DFT results

With rev-vdW-DF2, we obtain for Ca3SO6 (P21/m) a d_avg (Ca site to first-shell neighbours) of 2.294 Å.